Calculated properties

When Mn3Co4Si (I4/mmm) is calculated with PBEsol+DMFT, the largest screened d-shell local moment in the paramagnetic phase is 3.269 μB and the maximum short-time (τ = 0) d-shell moment is 3.486 μB. When a CrPt3(0001) slab (P63/mmc, no. 194) (4.5-Å-thick slab) is calculated with PBEsol+DMFT, the largest screened d-shell local moment in the paramagnetic phase is 4.117 μB and the maximum short-time (τ = 0) d-shell moment is 4.241 μB. We ran PBEsol+DMFT on V substituting for In in PdIn (Pm-3m) (1 in 16) and found that its largest screened d-shell local moment in the paramagnetic phase is 3.043 μB and its maximum short-time (τ = 0) d-shell moment is 3.259 μB. When Ti4C3O (Pm-3m) is calculated with PBEsol+DMFT, the largest screened d-shell local moment in the paramagnetic phase is 0.065 μB, the maximum short-time (τ = 0) d-shell moment is 1.463 μB and the quasiparticle mass renormalization is 1.113. We ran PBEsol+DMFT on CoNi3Pt (R3m, no. 160) and found that its largest screened d-shell local moment in the paramagnetic phase is 1.244 μB, its maximum short-time (τ = 0) d-shell moment is 1.770 μB and its quasiparticle mass renormalization is 2.618. When Te substituting for S (next to 3 Co and 1 S) in Co3CuS8 (R-3) (1 in 16) is calculated with PBEsol+DMFT, the largest screened d-shell local moment in the paramagnetic phase is 0.639 μB and the maximum short-time (τ = 0) d-shell moment is 1.485 μB. We ran PBEsol+DMFT on a neutral Nb vacancy in TiSi2NbC4 (P3m1) (32-atom cell) and found that its largest screened d-shell local moment in the paramagnetic phase is 0.071 μB and its maximum short-time (τ = 0) d-shell moment is 1.633 μB. We ran PBEsol+DMFT on copper(II) aluminate (Fd-3m, no. 227) and found that its largest screened d-shell local moment in the paramagnetic phase is 0.946 μB and its maximum short-time (τ = 0) d-shell moment is 0.975 μB. We ran PBEsol+DMFT on substitutional Au on the Ir site (Au_Ir) in CrIr3 (Pm-3m, no. 221) (1 out of 24) and found that its largest screened d-shell local moment in the paramagnetic phase is 1.466 μB and its maximum short-time (τ = 0) d-shell moment is 2.473 μB. We ran PBEsol+DMFT on chromium diphosphide (C2/m, no. 12) and found that its largest screened d-shell local moment in the paramagnetic phase is 0.100 μB, its maximum short-time (τ = 0) d-shell moment is 1.835 μB and its quasiparticle mass renormalization is 1.157. When AlCrLa3S7 (P63, no. 173) is calculated with PBEsol+DMFT, the largest screened d-shell local moment in the paramagnetic phase is 3.846 μB and the maximum short-time (τ = 0) d-shell moment is 3.978 μB. When CoNiRuV (Pmmm, no. 47) is calculated with PBEsol+DMFT, the largest screened d-shell local moment in the paramagnetic phase is 0.518 μB and the maximum short-time (τ = 0) d-shell moment is 1.853 μB.